DFT results

a tetragonal Ru₂Ti₃(101) slab (P4/mmm, #123) (slab thickness = 11.9 Å) was studied in r2SCAN+rVV10, where its surface energy equals 3.13 J/m2.